the gas-phase ligand exchange TaH2(CH3O)3 + BH3 → TaH3(CH3O)2 + BH2OCH3 was studied in ωB97X-D3(BJ), where its first reactant's reacting Ta–O bond length equals 1.88 Å, its Ta–O Mayer bond order in the first reactant (reacting bond) equals 1.15, its first reactant's Hirshfeld charge on tantalum equals 0.70 e, its R_B–H (reacting bond in reactant 2) equals 1.20 Å, its Mayer's bond order for the reacting boron-hydrogen bond in the second-listed reactant equals 0.98 and its Hirshfeld (stockholder) charge of boron in the second reactant equals 0.18 e.